Cu₂CdPbSTe₃ [Cm, No. 8] was studied in r²SCAN+rVV10, where its density of states within about 0.2 eV of the Fermi energy equals 0.206 states/eV per atom.